First-principles data

[PBEsol] MgZnSe₂ (Cm): calculated energy gap = 1.90 eV